Simulation summary

At the r2SCAN+rVV10 level, a surface Ir atom (bonded to 9 Ir, and to O of the adsorbate; level with the adsorbate-free surface's top heavy atom) beside reacted WOCl4 (split into Cl3OW (on Ir) and Cl (on Ir)) on uncovered (111) face of iridium (surface coverage 0.98 nm⁻²) (remark: other products may be lower) shows an Ir-Ir bond length (min) of 2.63 Å, an Ir-Ir bond length (max) of 2.86 Å and an Ir–O(ads) bond length of 2.08 Å.